Hf3AlN (Cmcm, #63), F replacing N (FN), site fraction 1/6
functional: GAM
remark: doubtful: it includes the strain energy of another functional's geometry
substitution energy E_sub: 0.0 eV